Relaxed structures from a DFT study of Te on As's site next to Zn on Ga's site in InGaAs2 (P-4m2); In and Ga in alternate (001) planes (the real alloy is mostly random)

They can include metastable forms, forms that only their symmetry keeps from distorting, and reference structures, such as a clean host or a free molecule. Many lattices were held, and may come from another functional. Learned potentials proposed many of the starting structures, and made any amorphous part.

A supercell with the defect (107 As, 53 Ga, 54 In, 1 Te and 1 Zn atoms), relaxed in r2SCAN:
216
Lattice="12.459 -12.459 0 12.459 12.459 0 0 0 17.7673" pbc="T T T"
In 8.292 -8.285 0.004
In 16.614 -4.153 0.003
In 4.155 -4.145 0.004
In 12.459 -4.131 0.003
In 4.188 0.015 0.021
In 16.609 0 -0.001
In 20.751 -0.015 0.004
In 4.19 4.145 0.019
In 16.608 4.159 -0.001
In 12.459 8.29 0.003
Te 12.449 -10.379 1.605
As 8.297 -6.216 1.609
As 12.466 -6.201 1.627
As 16.616 -6.224 1.611
As 4.156 -2.075 1.612
As 8.307 -2.07 1.609
As 12.459 -2.062 1.611
As 16.609 -2.072 1.608
As 20.756 -2.084 1.609
As 4.21 2.081 1.604
As 8.342 2.079 1.603
As 12.466 2.08 1.606
As 16.59 2.08 1.603
As 20.696 2.079 1.596
As 8.307 6.229 1.609
As 12.46 6.22 1.611
As 16.61 6.232 1.608
As 12.466 10.361 1.626
Ga 6.261 2.074 2.934
Ga 10.37 -6.228 2.957
Ga 14.556 -6.227 2.993
Ga 2.097 -2.082 2.994
Ga 6.231 -2.071 2.967
Ga 10.382 -2.076 2.963
Ga 14.536 -2.067 2.966
Ga 18.679 -2.081 2.967
Ga 22.829 -2.081 2.957
Ga 10.399 2.074 2.962
Ga 14.528 2.074 2.965
Ga 18.642 2.074 2.971
Ga 6.231 6.219 2.967
Ga 10.382 6.225 2.962
Ga 14.536 6.216 2.966
Ga 18.679 6.23 2.968
Zn 2.289 2.076 3.096
Ga 22.651 2.076 3.066
As 10.375 -8.288 4.345
As 14.544 -8.282 4.324
As 6.229 -4.152 4.318
As 10.384 -4.155 4.317
As 18.688 -4.157 4.317
As 14.536 -4.136 4.318
As 2.084 -0.026 4.325
As 6.228 0.006 4.315
As 10.383 -0.001 4.319
As 14.533 0.005 4.32
As 18.68 -0.003 4.321
As 22.833 -0.02 4.344
As 6.228 4.144 4.315
As 14.533 4.145 4.32
As 10.383 4.152 4.319
As 18.68 4.153 4.322
As 10.384 8.306 4.316
As 14.536 8.285 4.318
In 12.491 -8.295 5.926
In 16.601 -8.281 5.924
In 4.152 -4.151 5.928
In 12.462 -4.151 5.926
In 16.612 -4.151 5.927
In 8.305 -4.147 5.924
In 0.031 -0.006 5.926
In 4.142 -0.022 5.924
In 8.3 0.004 5.919
In 12.456 0.002 5.927
In 16.605 0.001 5.93
In 20.749 -0.007 5.942
In 8.3 4.155 5.92
In 12.456 4.156 5.927
In 16.605 4.157 5.93
In 20.749 4.166 5.942
In 8.305 8.305 5.923
In 12.462 8.309 5.926
As 12.462 -10.38 7.526
As 8.303 -6.217 7.54
As 12.454 -6.223 7.537
As 16.621 -6.219 7.542
As 4.162 -2.083 7.544
As 8.308 -2.071 7.532
As 12.459 -2.074 7.532
As 16.611 -2.075 7.535
As 20.761 -2.084 7.54
As 4.154 2.078 7.513
As 8.306 2.079 7.529
As 12.458 2.079 7.532
As 16.611 2.079 7.534
As 20.763 2.079 7.536
As 8.308 6.23 7.532
As 12.459 6.232 7.532
As 16.611 6.232 7.535
As 12.453 10.381 7.537
Ga 10.388 -10.385 8.88
Ga 10.383 -6.227 8.889
Ga 14.537 -6.229 8.883
Ga 6.234 -2.083 8.889
Ga 10.383 -2.077 8.883
Ga 14.534 -2.079 8.885
Ga 18.685 -2.081 8.888
Ga 2.085 2.074 8.873
Ga 6.223 2.074 8.874
Ga 10.38 2.074 8.882
Ga 14.533 2.074 8.885
Ga 18.686 2.074 8.887
Ga 6.234 6.231 8.888
Ga 10.383 6.225 8.883
Ga 14.534 6.227 8.885
Ga 18.685 6.228 8.888
Ga 10.383 10.375 8.889
Ga 14.537 10.376 8.883
As 10.383 -8.307 10.235
As 14.538 -8.308 10.233
As 6.231 -4.156 10.24
As 10.384 -4.151 10.24
As 14.535 -4.153 10.239
As 18.69 -4.154 10.239
As 2.079 -0.001 10.233
As 6.231 0 10.234
As 10.383 -0.001 10.236
As 14.535 -0.002 10.238
As 18.686 -0.002 10.238
As 22.842 -0.001 10.235
As 6.232 4.15 10.234
As 10.383 4.151 10.237
As 14.535 4.151 10.239
As 18.686 4.151 10.239
As 10.384 8.3 10.24
As 14.535 8.303 10.239
In 8.306 -8.302 11.839
In 12.463 -8.297 11.836
In 4.154 -4.154 11.841
In 8.306 -4.144 11.839
In 12.46 -4.148 11.845
In 16.613 -4.146 11.84
In 0.003 -0.003 11.836
In 4.156 0.003 11.839
In 8.306 0.005 11.841
In 12.458 0.003 11.844
In 16.61 0.003 11.846
In 20.765 0.001 11.839
In 4.155 4.156 11.838
In 8.306 4.154 11.841
In 12.458 4.155 11.844
In 16.611 4.156 11.846
In 8.306 8.303 11.838
In 12.461 8.306 11.844
As 12.462 -10.38 13.442
As 8.296 -6.221 13.441
As 16.622 -6.223 13.443
As 4.163 -2.077 13.444
As 8.312 -2.072 13.448
As 20.755 -2.08 13.44
As 4.159 2.08 13.45
As 8.31 2.08 13.449
As 20.761 2.08 13.446
As 8.313 6.232 13.447
As 12.462 -6.226 13.452
As 12.461 -2.073 13.452
As 16.61 -2.074 13.452
As 12.461 2.079 13.451
As 16.612 2.079 13.453
As 12.461 6.232 13.452
As 16.61 6.232 13.453
As 12.462 10.384 13.452
Ga 10.385 -10.385 14.784
Ga 6.226 -6.228 14.804
Ga 10.37 -6.213 14.783
Ga 14.549 -6.223 14.794
Ga 2.09 -2.087 14.795
Ga 6.239 -2.08 14.8
Ga 10.386 -2.076 14.802
Ga 14.535 -2.079 14.806
Ga 18.686 -2.082 14.804
Ga 2.077 2.074 14.794
Ga 6.236 2.074 14.806
Ga 10.385 2.074 14.803
Ga 14.536 2.074 14.805
Ga 18.688 2.074 14.805
Ga 6.239 6.229 14.799
Ga 10.386 6.224 14.802
Ga 14.535 6.227 14.806
Ga 10.37 10.362 14.783
As 10.344 -8.296 16.127
As 14.581 -8.302 16.146
As 2.122 -0.007 16.146
As 22.803 -0.013 16.127
As 6.24 4.158 16.15
As 6.229 -4.154 16.158
As 10.384 -4.151 16.159
As 14.537 -4.154 16.162
As 18.688 -4.155 16.157
As 6.239 -0.008 16.151
As 10.386 -0.001 16.156
As 14.536 -0.001 16.158
As 18.684 -0.003 16.157
As 10.386 4.151 16.156
As 14.536 4.152 16.158
As 18.684 4.152 16.157
As 10.384 8.301 16.158
As 14.537 8.304 16.161
In 12.454 -8.143 17.645
In 12.454 12.304 17.646
In 8.305 -4.14 17.764
In 8.311 0.005 17.764
In 12.459 0.007 17.764
In 8.312 4.154 17.764
In 12.459 4.152 17.764
In 8.305 8.299 17.763
